Calculated properties

compound, symmetry, functional, shear modulus [GPa], Young's modulus E [GPa]
AlGa2BaLiN4, P42/m, r²SCAN+rVV10, 85, 210
Zn2InNbN4, Pmn21, r²SCAN+rVV10, 58, 155
TiTaC2, I41/amd, r²SCAN, 225, 542
YPrSiO4Te, Pbcm, r²SCAN, 55, 142
InRa2Sb2F, P42/mcm, r²SCAN+rVV10, 19, 49
Ir2Mo3O12, P213, r²SCAN+U, 33, 85
CuSrN, Pnma, r²SCAN, 37, 95
Mo8Pb7KO32, P-4, r²SCAN, 26, 69
Ga3Ni8LiO16, C2, r²SCAN+U, 71, 188
AlMgLiS3, Cc, r²SCAN, 22, 59
Ag4F3, P-3m1, r²SCAN+rVV10, 19, 53
Ag3Ge5P6, I-43m, r²SCAN, 41, 103
Bi2SnNi3, P63/mmc, r²SCAN, 24, 63
Pd2CsAs2, I4/mmm, r²SCAN, 17, 42
Mo3Lu2O12, Pbcn, r²SCAN, 19, 48
Mn2YbAsN, Cmcm, r²SCAN, 55, 135
CrTi8B18, P6/mmm, r²SCAN, 256, 575
ZnLi2Si, P63/mmc, r²SCAN, 46, 105
Li2PtAl2, I4/mmm, r²SCAN, 22, 59
ZnHf, Pm-3m, PBEsol, 53, 139
Co8AlTi3TcSi16O51, P1, r²SCAN+U+rVV10, 20, 55
CoCaSi, P4/nmm, r²SCAN, 47, 113
Nb8Ba5KRbO26, P4/mmm, r²SCAN, 25, 66
Bi4TeSe4S, R-3m, r²SCAN+rVV10, 20, 51
cubic perovskite AgNiF3, Pm-3m, r²SCAN+U, 37, 99
Ni3MgLi2O8, R-3m, r²SCAN, 71, 178
Pd16Nb7Ta3, Pmmm, r²SCAN, 73, 197
LaRhGe, P4/nmm, r²SCAN, 34, 87
TaK3O4, Pmn21, r²SCAN, 8, 23
CaGa2Sb2, R-3m, r²SCAN+rVV10, 31, 78
Mn2GeO6, Cmmm, r²SCAN, 133, 340
Ti2PbRb2O6, I4/mmm, r²SCAN, 34, 90